Computed values

Free carriers (electrons) in cesium lead carbonate fluoride (CsPb(CO₃)F) [P-6m2] was studied in HSE06 + spin-orbit coupling, where its highest power factor over relaxation time (with a coefficient of at least 100 microvolt per K, 600 K) equals 19 ×10¹⁰ W/(m K² s).